DFT results

With r²SCAN-L, we obtain for Ba2Ca2ZnCu (Amm2) (remark: doubtful: it includes the strain energy of another functional's geometry) an E_form of -0.10 eV/atom.
With DFT (LDA), we obtain for K3SiBr7 (P4/mbm) (remark: doubtful: it includes the strain energy of another functional's geometry) an E_form of -1.48 eV/atom.